Computed values

[HSE] F-43m GaSb(110) on F-43m InP(110): valence-band edge of GaSb above that of InP = 1.07 eV